Sc2InBN4 (#65)
functional: SevenNet-0 (machine-learned potential)
volume: 10.7 Å³/atom

Cd4ZnS3Se2 (R3m), +0.8% biaxial strain in the (0001) plane
functional: MACE-MPA-0 (machine-learned potential)
volume: 26.8 Å³/atom